Q: What does PBE give for wolframite-type nickel tungstate (-2.4% uniaxial strain along [100])?
A: The CBM effective mass is 0.90 m0.